PBE+D3(BJ) gives CdTe (cadmium(II) telluride) ([001] axis strained by +3.6%, remaining dimensions unchanged) a strain energy of 6.248 meV/atom and a tension-positive uniaxial stress of 1.594 GPa.